CaBaF2 (R-3m, No. 166) was studied in r²SCAN+SOC, where its theoretical energy band gap equals 0.00 eV.

Within HSE06 hybrid DFT, a substitutional Li impurity at the Nb site (Li_Nb) in RhNb (P4/mmm, No. 123) (substitution level 1/16) is found to have a mean density of states in a window of roughly ±0.4 eV centred on E_F of 0.660 states/eV per atom.

CaSrBa2Li4P4 (C2/m, No. 12) was studied in SevenNet-0 (machine-learned potential), where its transverse elastic wave velocity in the polycrystal equals 2.432 km/s and its Θ_D (elastic) equals 284.1 K.

Within r2SCAN meta-GGA, the (11-20) surface of Ba2AgCu (R3m) (6.9 Å film) is found to have a mean density of states in a window of roughly ±0.2 eV centred on E_F of 0.718 states/eV per atom.

Within r2SCAN meta-GGA, a neutral F interstitial in In5GaP3As3 (Cm) (36-atom cell) is found to have a maximum host-atom displacement of 0.172 angstrom.

A substitutional As impurity at the S site (As_S) in Mg2OS (Pmmn, No. 59) (substitution level 1/8) was studied in r2SCAN meta-GGA, where its total spin moment per cell equals 1 μB and its largest atomic spin magnetic moment equals 0.394 μB.

A substitutional N impurity at the Si site (N_Si) in SrSi2-type barium disilicide (substitution level 1/32) was studied in MS-PBEl (remark: doubtful: it includes the strain energy of another functional's geometry), where its substitutional energy equals 1.90 eV.

A (11-20) film of MgHfAs2 (about 8 Å thick (on the ordered crystal's own axes)) was studied in TASK, where its ionization energy equals 4.34 eV.

Within rev-vdW-DF2, MoWNb2S8 (Pm, No. 6) is found to have a mean density of states in a window of roughly ±0.4 eV centred on E_F of 0.503 states/eV per atom.

Within HSE12, SnZrS4(100) surface (P21, No. 4) (d_slab = 12.5 Å) is found to have a theoretical energy band gap of 1.63 eV.

GaAg8 (I4/mmm, No. 139) was studied in DFT (PBEsol), where its bulk modulus K equals 117 GPa.

Zn3MgCa2 (P63/mmc, No. 194) was studied in r2SCAN meta-GGA, where its lattice parameter a equals 5.726 angstrom and its c-axis length equals 9.106 angstrom.

A substitutional Ge impurity at the Ga site (Ge_Ga) (site 2 of 4) in Al2Ga4P3Sb3 (P3m1, No. 156) (substitution level 1/12) was studied in vdW-DF3-opt2 (remark: doubtful: it includes the strain energy of another functional's geometry), where its substitutional energy equals 0.87 eV.

Al2CuAu7 (I4/mmm, No. 139) was studied in PET-OMAD-S (machine-learned potential) (remark: doubtful: it relaxed to a cell whose proportions differ from the given one's by over 8%), where its G_VRH equals 18.94 GPa, its isotropic Young's modulus in the Voigt–Reuss–Hill (VRH) scheme equals 54.19 GPa, its single-crystal elastic constant C11 equals 154.6 GPa, its single-crystal elastic constant C12 equals 118.8 GPa, its single-crystal elastic constant C13 equals 125.0 GPa and its single-crystal elastic constant C33 equals 130.8 GPa.

Within r2SCAN meta-GGA, a substitutional Bi impurity at the Sn site (Bi_Sn) in strontium orthostannate (Cmce, No. 64) (substitution level 1/4) is found to have a total spin moment per cell of 1 μB and a largest atomic spin magnetic moment of 0.196 μB.

Within HSE06 hybrid DFT, Rh2Mg(10-10) surface (P63/mmc, No. 194) (d_slab = 8.8 Å) is found to have a mean density of states in a window of roughly ±0.2 eV centred on E_F of 0.562 states/eV per atom.